rVV10 predicts that BaSrTl4S4 (P2/m) has an average volume per atom of 30.9 Å³/atom.

r²SCAN+rVV10 predicts that Ge₃PbC₆ (R3m, No. 160) has an enthalpy of formation of 0.86 eV per atom.